We ran DFT-PBEsol on Mg2LuTaO6 [R3] and found that its G$_{Hill}$ is 82.48 GPa, its polycrystalline Young's modulus (Hill) is 210.3 GPa, its elastic stiffness coefficient c$_{11}$ is 282.1 GPa, its elastic stiffness coefficient c$_{12}$ is 119.6 GPa and its elastic stiffness coefficient c$_{13}$ is 91.42 GPa.
When Fe2InS2 [I4/mmm] is calculated with hybrid DFT (HSE06), the near-Fermi-level density of states (DOS, window half-width ≈ 0.2 eV) is 0.197 states/eV per atom.
When Li$_4$ZrS$_4$ [I-42m] is calculated with WC, the m$_e$* is 0.70 mₑ.
When CaMg2NiSe4 [Fmmm] is calculated with hybrid DFT (HSE06), the largest atomic spin magnetic moment is 1.495 μB.
We ran rev-vdW-DF2 on HfZrSTeSe$_2$ [Pm] (under biaxial strain of -2.25% in the (100) plane, other dimensions fixed) and found that its near-Fermi-level density of states (DOS, window half-width ≈ 0.2 eV) is 0.195 states/eV per atom, its ΔE vs. the undeformed cell is 10.39 meV atom⁻¹ and its average in-plane normal stress (+ tensile, − compressive) is -2.769 GPa.
When Fe$_4$Sb$_4$Se$_3$S [P1] (under 5 GPa) is calculated with DFT (r2SCAN), the longest S bond length in the first coordination shell is 2.271 angstrom and the relative volume variation is -3.712 %.
We ran PBEsol+SOC on Ti$_3$MnFe$_2$ [P4/mmm] (remark: doubtful) and found that its net spin moment is 0.06 μB/atom.
We ran hybrid DFT (HSE06) on calcium metaborate [Cccm] and found that its E$_{onset}$ (α = 10 μm⁻¹) is 9.796 eV, its spectral reflectance at 589 nm is 5.894 %, its optical constant n at 589 nm is 1.641, its k at 589 nm is 0.000, its optical constant n at 193 nm is 1.764 and its k at 193 nm is 0.000.
We ran SevenNet-0 (machine-learned potential) on RuCoPt2Al6 [No. 156] and found that its G$_{Hill}$ is 36.84 GPa, its polycrystalline Young's modulus (Hill) is 101.6 GPa, its elastic stiffness coefficient c$_{11}$ is 194.4 GPa, its elastic stiffness coefficient c$_{12}$ is 125.9 GPa, its elastic stiffness coefficient c$_{13}$ is 100.8 GPa and its elastic stiffness coefficient c$_{33}$ is 220.0 GPa.
When Cr$_2$PdTe$_6$ [P-31m] is calculated with DFT (LDA), the net spin moment is 0.55 μB/atom.
We ran HSE06+D3 on C$_4$H$_{12}$F$_4$O$_2$Se$_2$Sn$_2$ [P-1] (+1.2% uniaxial deformation along [100]) and found that its longest O bond length in the first coordination shell is 1.713 angstrom and its mean transverse normal strain is -0.382 %.
We ran DFT (r2SCAN) on Sn$_3$SeTe$_2$ [P-3m1] (-1% uniaxial deformation along [0001]) and found that its a-axis length is 4.441 angstrom, its lattice constant c is 10.69 angstrom, its crystallographic density D$_x$ is 6.277 g/cc, its mean distance to the closest neighbouring atom is 3.101 angstrom, its minimum distance from Se to its nearest neighbors is 3.035 angstrom and its longest Se bond length in the first coordination shell is 3.035 angstrom.
When paratellurite (tellurium dioxide) (-1% uniaxial deformation along [001]) is calculated with TM, the ΔE vs. the undeformed cell is 0.614 meV atom⁻¹ and the σ (uniaxial, tension positive) is -1.093 GPa.
We ran hybrid DFT (HSE06) on Ti$_3$Pt$_2$NiSi$_3$ [Cm] and found that its crystallographic density D$_x$ is 7.898 g/cc, its mean distance to the closest neighbouring atom is 2.444 angstrom, its a-axis length is 7.038 angstrom, its lattice parameter b is 12.19 angstrom, its lattice constant c is 7.040 angstrom and its angle between the a and c axes of the conventional cell is 109.5 degrees.
We ran MACE-MPA-0 (machine-learned potential) on TiTaFeNi [F-43m] and found that its formation energy is -0.22 eV/atom.
When PdPt3Si4 [P-1] (-3% uniaxial strain along [100]) is calculated with hybrid DFT (HSE06), the near-Fermi-level density of states (DOS, window half-width ≈ 0.4 eV) is 0.197 states/eV per atom, the ΔE vs. the undeformed cell is 9.546 meV atom⁻¹ and the σ (uniaxial, tension positive) is -6.857 GPa.
We ran evGW@r2SCAN on pentafluorophenylsilver [Cmcm] (strained +1.12% in shear between [001] and [100]) and found that its computed bandgap is 5.86 eV.
We ran DFT (LDA) on Ti$_2$Co [I4/mmm] and found that its net spin moment is 0.00 μB/atom.
When tristrontium aluminate [I4/mmm] is calculated with rigid-ion Morse (force field) (remark: without LO-TO splitting), the highest optical phonon frequency at Γ is 746 cm⁻¹.
When AsSeO [I4/mmm] is calculated with MACE-MPA-0 (machine-learned potential) (remark: without LO-TO splitting), the highest optical phonon frequency at Γ is 394 cm⁻¹.
When Ta8Nb2Pd [C2/m] is calculated with DFT-PBEsol, the near-Fermi-level density of states (DOS, window half-width ≈ 0.4 eV) is 0.949 states/eV per atom.
We ran DFT-PBEsol on V$_6$Cr$_5$Tl [Immm] and found that its mean atomic volume is 12.8 A^3/atom.
When Pt$_3$AgAu [P1] is calculated with DFT (r2SCAN), the near-Fermi-level density of states (DOS, window half-width ≈ 0.4 eV) is 0.835 states/eV per atom and the energy relative to the ordered Cm structure is -0.673 meV atom⁻¹.
When V2Ru3Ir3 [R-3m] (+3.6% shear strain between [0001] and [11-20]) is calculated with DFT (r2SCAN), the computed bandgap is 0.00 eV.
We ran PET-OMat-S (machine-learned potential) on Mo$_4$V [I4/m] and found that its elastic stiffness coefficient c$_{44}$ is 81.83 GPa, its Poisson's ratio (Hill) is 0.317, its longitudinal sound speed in the polycrystalline material is 6.273 km/s, its transverse sound velocity v$_t$ of the polycrystalline aggregate is 3.245 km/s and its elastic Debye temperature θ$_D$ is 435.9 K.
When Cu$_2$CdHfSe$_4$ [I-42m] (+0.5% uniaxial deformation along [001]) is calculated with optB88-vdW, the computed bandgap is 0.89 eV.
When Pb$_2$Mg$_2$SSe$_3$ [P4mm] (biaxial ε$_∥$ = +1.5%, (110) plane) is calculated with SG4, the mean atomic volume is 24.5 A^3/atom.
When AuCd$_2$AlTe$_4$ [I-42m] is calculated with DFT (r2SCAN) (remark: without LO-TO splitting), the highest optical phonon frequency at Γ is 296 cm⁻¹.
We ran TASK on BeZnHg3Te5 [No. 6] and found that its computed direct gap E$_g$,dir is 0.663 eV.
When Nb$_2$Sn$_3$SSe$_9$ [P3m1] is calculated with DFT-PBEsol, the near-Fermi-level density of states (DOS, window half-width ≈ 0.4 eV) is 0.303 states/eV per atom.
When triclinic silver dimolybdate (biaxial ε$_∥$ = -2%, (100) plane) is calculated with hybrid DFT (HSE06), the m$_e$* is 3.17 mₑ.
When B$_4$P$_3$As [P3m1] is calculated with PET-OMat-S (machine-learned potential), the wavenumber of the lowest-lying optical phonon at the Brillouin zone centre (negative if imaginary) is 130.5 cm⁻¹.